monolayer TaOClI in the NbOI₂ structure with alternating Cl and I bridges and metal–metal dimers across the Cl bridges, in a form with the metals paired across the other halogen, from a polar start, on its own relaxed lattice
functional: LDA
remark: not checked against measurements; it has no polar well
relative energy vs. the polar state: 63.30 meV per 8-atom cell